1. ytterbium rhodium oxide (YbRhO3) [#63]: r2SCAN first-neighbor distance r(Rh–O) 2.00 angstrom, first-neighbor distance r(Yb–O) 2.20 angstrom
2. potassium sodium titanium fluoride (K3Na2TiF9) [#164]: r2SCAN first-neighbor distance r(Ti–F) 1.87 angstrom, first-neighbor distance r(Na–F) 2.15 angstrom, first-neighbor distance r(K–F) 2.57 angstrom
3. AgAsO3 [#15]: r2SCAN first-neighbor distance r(As–O) 1.64 angstrom, first-neighbor distance r(Ag–O) 2.29 angstrom
4. Ca2Zn3Al intermetallic [#194]: r2SCAN first-neighbor distance r(Zn–Al) 2.73 angstrom, first-neighbor distance r(Ca–Zn) 3.12 angstrom
5. palladium plutonium oxide (PdPuO4) [#14]: r2SCAN first-neighbor distance r(Pd–O) 2.00 angstrom, first-neighbor distance r(Pu–O) 2.03 angstrom
6. zirconium vanadium gold nitride (Zr2VAuN) [#123]: r2SCAN first-neighbor distance r(V–N) 2.02 angstrom, first-neighbor distance r(Zr–N) 2.23 angstrom, first-neighbor distance r(Zr–Au) 3.01 angstrom
7. rubidium potassium chloride (Rb3K5Cl8) [#166]: r2SCAN+rVV10 first-neighbor distance r(K–Cl) 3.12 angstrom, first-neighbor distance r(Rb–Cl) 3.24 angstrom
8. YTa2Pd9 intermetallic [#123]: r2SCAN first-neighbor distance r(Ta–Pd) 2.71 angstrom, NN Pd–Pd separation 2.76 angstrom, first-neighbor distance r(Y–Pd) 2.81 angstrom